When TiCl4 adsorbed on bare monoclinic HfO2(001) (coverage 0.95 per nm², intact) is calculated with RPA+rSE@PBEsol//r²SCAN+rVV10 (remark: not checked against measurements; the surface is metastable, as it has a lower form; at best metastable, as a reacted form is lower in r2SCAN+rVV10), the adsorption energy E_ads (negative = exothermic) is -2.97 eV.